Simulation summary

When a lithium substitutional on silicon (Li_Si) in orthorhombic SiS2 (1 out of 12) is calculated with HSE06+D3(BJ) (remark: doubtful: it includes the strain energy of another functional's geometry), the substitution energy is 2.22 eV.